Calculated properties

One impact of a neutral 25 eV Ar atom on β-Si3N4(0001) with 6.0 NH2 and 6.0 NH per nm² (incident along the normal, on a line that passes 1.55 Å from H 0.1 Å above the top and 0.40 Å from H 0.8 Å below the top, slab at 0 K, at the moment of the greatest force on the projectile) was studied in r²SCAN molecular dynamics (remark: one trajectory, not a mean), where its force on the incident particle equals 20.0 eV/Å, its internuclear distance between the projectile and the closest N atom equals 1.75 Å, its projectile depth below the topmost host atom (negative if above) equals 0.10 Å and its projectile KE equals 9.77 eV.